Relaxed structures from a DFT study of the gas-phase protolysis MoCl2F2 + HF → MoClF3 + HCl

They can include metastable forms and fragments. Learned potentials proposed many of the starting structures.

A free molecule (2 Cl, 2 F and 1 Mo atoms, singlet), relaxed in ωB97X-D3(BJ):
5
pbc="F F F"
Mo 0.094 0.109 0.12
Cl 0.756 -1.778 -0.871
Cl -1.972 0.349 -0.69
F -0.016 -0.17 1.93
F 1.138 1.491 -0.489

A free molecule (1 Cl, 3 F and 1 Mo atoms, singlet), relaxed in ωB97X-D3(BJ):
5
pbc="F F F"
Mo -0.058 0.141 -0.075
Cl 0.657 -1.74 0.902
F 0.159 1.462 1.191
F 1.05 0.39 -1.525
F -1.808 -0.252 -0.494

The reactants' complex (2 Cl, 3 F, 1 H and 1 Mo atoms, triplet), relaxed in ωB97X-D3(BJ):
7
pbc="F F F"
Mo -0.44 -0.133 0.35
Cl 1.626 0.419 1.103
Cl -1.449 -0.47 2.33
F -0.599 -1.802 -0.4
F -1.449 1.253 -0.311
F 0.726 0.251 -1.69
H 1.585 0.483 -1.381
